Calculated properties

1. amorphous InGaZnO<sub>4</sub> with a low mass density of 5.24 g cm⁻³, H atom (of a hydroxyl; nearest O at 0.981 and 1.69 Å; its O has Ga at 2.02 Å (which has 5 O), In at 2.06 Å (5 O)) at interstitial H (charge +1; as a hydroxyl; nearest metals Ga at 2.5 Å, Ga at 2.6 Å, Zn at 2.6 Å, In at 2.7 Å and Ga at 2.9 Å): LAK on r2SCAN geometries (remark: such values missed their lab check, which had only other elements; a learned potential made the glass) electric quadrupole coupling constant C_Q of the ²H nucleus 0.232 MHz, EFG asymmetry parameter η 0.09